Calculated properties

| compound | symmetry | theory | remark | E_form [eV per atom] |
|---|---|---|---|---|
| PuIr3B2 | P6/mmm | DFT (r2SCAN) | doubtful: it includes the strain energy of another functional's geometry | -0.69 |